First-principles data

With WC, we obtain for a 2D form of Se4SnZr a work function of 5.95 eV.